First-principles data

Hg₂Ca₃As₂P₂ in Cm was studied in r2SCAN+SOC (remark: doubtful: it includes the strain energy of another functional's geometry), where its enthalpy of mixing ΔH_mix from the C2/m end members Ca₃Hg₂As₄ and Ca₃Hg₂P₄ equals 8.021 meV per atom.